Calculated properties

BaSrBiTaO6 (Pc); HSE06 hybrid DFT; calculated least direct gap 3.88 eV; calculated band gap with spin-orbit coupling 3.07 eV
CsLiGa2Te2Se2 (I-4m2); r2SCAN+rVV10; density 4.95 g/cm³; energy above competing phases 82 meV/atom; cohesive energy 3.25 eV/atom
Ta2Fe3Ge2 (R3m); r2SCAN meta-GGA; formation energy -0.1 eV/atom
Cu2SiO3 (P222_1); r2SCAN meta-GGA; density 3.49 g/cm³; energy above competing phases 135 meV/atom; cohesive energy 5.13 eV/atom